compound, symmetry, functional, result
zirconium triselenide, Cmcm, r2SCAN+rVV10, number of 4d electrons per zirconium atom in filled states 2.8; number of 4p electrons per selenium atom in filled states 4.3; Se 4p-band center vs. VBM (occupied states) -2.84 eV
Mg₃FeO₄, P1̄, r2SCAN+U, nearest-neighbour Mg–O distance 2.07 Å; nearest-neighbour Fe–O distance 2.12 Å
Ag₂PbF₄, I4₁/amd, r2SCAN meta-GGA, ab-plane hole mass 3.7 m₀; mh* (∥ c) 30 m₀
Rb2N2Cl, C2/m, r2SCAN+rVV10, enthalpy of formation -1.0 eV/atom
YCoRh₂B, P4/mmm, r2SCAN meta-GGA, real permittivity ε′ at 633 nm 12; ε2 at 633 nm 28
Sc₃Ir₄Zn, R3̄m, r2SCAN meta-GGA, PDOS(EF) of scandium 3d orbitals per eV per atom of Sc 0.31; PDOS(EF) of iridium 5d orbitals per eV per atom of Ir 0.24; PDOS(EF) of zinc 3d orbitals per eV per atom of Zn 0.014
caesium hexachloroniobate(V), C2/c, r2SCAN+rVV10, enthalpy of formation -1.9 eV/atom
RbAsH₂, Pmmn, r2SCAN meta-GGA, mean Rb Bader volume 31.4 Å3; mean As Bader volume 43.1 Å3; mean H Bader volume 11.1 Å3
Rb₂BaCaCl₆, P2₁/c, r2SCAN+rVV10, m* of holes at 4° from the normal to (001) 5.3 m₀; mh* along b 14 m₀; hole effective mass at 4° from the a axis 18 m₀
Ba₂AgAu₃Sn₄, P4̄m2, r2SCAN meta-GGA, spectral width of the hyperbolic regime 0.00 eV; ⟨ε2^inter⟩ (800–2500 nm) 25
PuMg2CrH8, P-3m1, r2SCAN meta-GGA, volume per atom 9 Å³/atom
TlHBr₂, I4/mcm, r2SCAN+rVV10, energy spacing of the two uppermost valence bands 0.69 eV
CeAgBr₆, P1̄, r2SCAN+rVV10, nearest-neighbour Ag–Br distance 2.62 Å; nearest-neighbour Ce–Br distance 2.72 Å
LaPt₂Ga₅, Immm, r2SCAN meta-GGA, nearest-neighbour Pt–Ga distance 2.39 Å; nearest-neighbour La–Pt distance 3.32 Å
Y₈MnIn₃, P6₃mc, r2SCAN meta-GGA, PDOS(EF) of yttrium 4d orbitals per eV per atom of Y 0.51; PDOS(EF) of manganese 3d orbitals per eV per atom of Mn 0.61; PDOS(EF) of indium 5s orbitals per eV per atom of In 0.008; PDOS(EF) of indium 5p orbitals per eV per atom of In 0.16
CaIr₂Al₄, Pnma, r2SCAN meta-GGA, PDOS(EF) of calcium 3d orbitals per eV per atom of Ca 0.45; PDOS(EF) of iridium 5d orbitals per eV per atom of Ir 0.43; PDOS(EF) of aluminum 3p orbitals per eV per atom of Al 0.40
MnV₃S₈, P6₃mc, r2SCAN meta-GGA, net magnetization 0.5 μB per atom
CuMn₂(PO₄)₂, P1̄, r2SCAN+U shifted to the HSE06 gap, long-wavelength refractive index 1.78; electronic dielectric constant 3.18; n(589 nm) 1.86; Δn (long-wavelength limit) 0.193; birefringence Δn at 589 nm 0.293; Abbe coefficient 7.9
RbLiHfO₃, Cmcm, r2SCAN shifted to the HSE06 gap, "E_onset (direct absorption, α = 1/μm) 6.06 eV; calculated energy difference ΔE (absorption onset minus band gap) 0.31 eV; E_onset (direct absorption, α = 10/μm) 6.36 eV; absorption coefficient at 589 nm from direct transitions 0.00 per μm; theoretical maximum power conversion efficiency of a 0.5 μm thick solar cell from direct absorption 0.0 %"
Ca5Zn4, P21/c, r2SCAN meta-GGA, mean atoms-in-molecules (AIM) charge on Ca 1.29 e; mean atoms-in-molecules (AIM) charge on Zn -1.62 e
CaBi₂PuO₈, Cmmm, r2SCAN meta-GGA, magnitude of the spin contribution to the plutonium magnetic moment in the presence of SOC 1.81 μB
KNaHfBr₆, P3̄1c, HSE06 hybrid DFT, "calculated smallest direct band-gap energy Eg,dir 4.67 eV; calculated band-gap energy (incl. SOC) 4.49 eV; calculated minimum direct band gap with spin-orbit coupling 4.49 eV"
CuCd₂TeO₆, C2/m, r2SCAN meta-GGA, spacing between the uppermost valence band and the next one of like spin 0.22 eV
C₉H₁₂O₅, P2₁, r2SCAN+rVV10, mean C Bader volume 7.2 Å3; mean H Bader volume 6.0 Å3; mean O Bader volume 15.5 Å3